With optB88-vdW//rev-vdW-DF2, we obtain for the surface reaction MoO2Cl2_ads → MoO2Cl_ads + Cl_ads on Mo(110) with 10.7 × 10¹⁴ cm⁻² of preadsorbed H (A = 1.12 nm²) (remark: the same calculation in rev-vdW-DF2 missed its lab check on clean surfaces' barriers; the layer rearranges into a higher form than its reference, and a lower one may exist; it may split as it lands) an energy barrier for the surface reaction from the adsorbed initial state of 0.43 eV. With rev-vdW-DF2, we obtain for CH2NH* dissociation to CH2* + NH* on Si-terminated TiSi2 (C54) (111) (remark: this method missed its lab check) an energy barrier for the surface reaction from the adsorbed initial state of 1.21 eV and a transition-state level on the energy profile, with the gas-phase reactant as zero of -0.56 eV. Calculations on the elementary step CH2CHC* → CHCHC* + H* on the N-terminated (10-11) surface of ε-phase TaN with RPBE//rev-vdW-DF2 yield an energy barrier for the surface reaction from the adsorbed initial state of 1.07 eV. Calculations on the reaction AlCpI* → AlI* + (Cp)* on Al/Ir-terminated IrAl(110) with rev-vdW-DF2 (remark: this method missed its lab check; DFT didn't follow the whole path) yield an energy barrier for the surface reaction from the adsorbed initial state of 0.89 eV. With r²SCAN+rVV10//rev-vdW-DF2, we obtain for the elementary step AlClI2* + * → AlI2* + Cl* on Al3Ti(110) with Al termination (remark: the same calculation in rev-vdW-DF2 missed its lab check) an energy barrier for the surface reaction from the adsorbed initial state of 0.20 eV and a transition-state level on the energy profile, with the gas-phase reactant as zero of -2.18 eV. Calculations on the elementary step CH2C(C)C(C)CO* + * → CH2C(C)CC* + CO* on Ru(0001) with RPBE//rev-vdW-DF2 yield an energy barrier for the surface reaction from the adsorbed initial state of 0.71 eV. Calculations on CCHCHC_ad → 2 CHC_ad on Al/Ni-terminated NiAl(110) with rev-vdW-DF2 (remark: this method missed its lab check) yield an energy barrier for the surface reaction from the adsorbed initial state of 1.41 eV. With RPBE//rev-vdW-DF2, we obtain for the reaction CHCCHCHC* → CCHCHC* + CH* on Co(0001) an energy barrier for the surface reaction from the adsorbed initial state of 1.33 eV. Calculations on CH3C(CH2)NH2* ⟶ CH2C(CH2)NH2* + H* at the Ni-terminated (100) facet of δ-phase Ni2Si (lattice constants b < a < c) with RPBE//rev-vdW-DF2 yield an energy barrier for the surface reaction from the adsorbed initial state of 0.92 eV and a transition-state level on the energy profile, with the gas-phase reactant as zero of 0.10 eV. Calculations on the elementary step CH3CH2CH3* + * → CH3CH2CH2* + H* on Rh(111) with rev-vdW-DF2 (remark: this method missed its lab check) yield an energy barrier for the surface reaction from the adsorbed initial state of 0.62 eV and a transition-state level on the energy profile, with the gas-phase reactant as zero of 0.19 eV. Calculations on CH3CHCH2* → CH2CHCH2* + H* on Al/Co-terminated CoAl(110) with rev-vdW-DF2 (remark: this method missed its lab check) yield an energy barrier for the surface reaction from the adsorbed initial state of 0.52 eV and a transition-state level on the energy profile, with the gas-phase reactant as zero of -0.87 eV. With optB88-vdW//rev-vdW-DF2, we obtain for the reaction Pt(acac)* → Pt* + acac* on Pt(111) (acac: acetylacetonate) (remark: the same calculation in rev-vdW-DF2 missed its lab check) an energy barrier for the surface reaction from the adsorbed initial state of 0.85 eV. With r²SCAN+rVV10//rev-vdW-DF2, we obtain for Al(CH3)ClI* → AlClI* + CH3* on Al/Sc-terminated Al3Sc(111) (remark: the same calculation in rev-vdW-DF2 missed its lab check) an energy barrier for the surface reaction from the adsorbed initial state of 0.98 eV and a transition-state level on the energy profile, with the gas-phase reactant as zero of -1.17 eV. With RPBE//rev-vdW-DF2, we obtain for the reaction Co(Me-amd)2* → Co(Me-amd)* + Me-amd* on Co/Si-terminated CoSi(100) (Me-amd: N,N'-dimethylacetamidinate) (remark: the barrier may be far too high, as the path may not begin at the reactant's lowest pose; DFT didn't follow the whole path) an energy barrier for the surface reaction from the adsorbed initial state of 1.76 eV and a transition-state level on the energy profile, with the gas-phase reactant as zero of -0.67 eV. Calculations on CH2CCHC* → CHCCHC* + H* on the Al-terminated θ-CuAl2(001) surface with optB88-vdW//rev-vdW-DF2 (remark: the same calculation in rev-vdW-DF2 missed its lab check; the surface itself rearranges) yield an energy barrier for the surface reaction from the adsorbed initial state of 1.28 eV. Calculations on TiHF3_ad → TiF3_ad + H_ad on Al-terminated γ-TiAl (110) with optB88-vdW//rev-vdW-DF2 (remark: the same calculation in rev-vdW-DF2 missed its lab check; the saddle is mainly another motion than the bond's breaking) yield an energy barrier for the surface reaction from the adsorbed initial state of 0.57 eV. With RPBE//rev-vdW-DF2, we obtain for the reaction SiH2F* → SiHF* + H* on Ir(111) (remark: the saddle is mainly another motion than the bond's breaking) an energy barrier for the surface reaction from the adsorbed initial state of 0.01 eV. Calculations on the elementary step SiH2F* + * → SiHF* + H* on W(110) with RPBE//rev-vdW-DF2 yield an energy barrier for the surface reaction from the adsorbed initial state of 0.03 eV. Calculations on Ti(NH2)Cl4* → TiCl4* + NH2* on N/Ti-terminated TiN(100) with optB88-vdW//rev-vdW-DF2 (remark: the same calculation in rev-vdW-DF2 missed its lab check) yield an energy barrier for the surface reaction from the adsorbed initial state of 1.09 eV. With rev-vdW-DF2, we obtain for the decomposition of surface-bound CH3NH2 to surface-bound CH3 and NH2 on silicon-terminated Mo3Si(110) (remark: this method missed its lab check) an energy barrier for the surface reaction from the adsorbed initial state of 2.12 eV and a transition-state level on the energy profile, with the gas-phase reactant as zero of 0.83 eV. With RPBE//rev-vdW-DF2, we obtain for CO2* dissociation to CO* + O* over O-precovered (12.1 nm⁻²), Si-terminated tetragonal MoSi2(112) (A = 1.24 nm²) (remark: the surface itself rearranges; the layer has a lower arrangement that the search missed; the barrier may be too high, as the path starts above the reactants' lowest state; the layer rearranges into a higher form than its reference, and a lower one may exist; may include a further rebuilding of the surface) an energy barrier for the surface reaction from the adsorbed initial state of 1.22 eV. With r²SCAN+rVV10//rev-vdW-DF2, we obtain for the elementary step CH3OH* + * → CH2OH* + H* on NiSi2(111) with Si termination (remark: the same calculation in rev-vdW-DF2 missed its lab check) an energy barrier for the surface reaction from the adsorbed initial state of 1.76 eV and a transition-state level on the energy profile, with the gas-phase reactant as zero of 1.16 eV. With RPBE//rev-vdW-DF2, we obtain for the SiN* ⟶ N* + Si* dissociation on the Si-terminated (10-12) facet of TaSi2 an energy barrier for the surface reaction from the adsorbed initial state of 0.99 eV. Calculations on CH3NH2* → CH3* + NH2* on Al/Rh-terminated RhAl(110) with rev-vdW-DF2 (remark: this method missed its lab check) yield an energy barrier for the surface reaction from the adsorbed initial state of 1.96 eV and a transition-state level on the energy profile, with the gas-phase reactant as zero of 0.89 eV.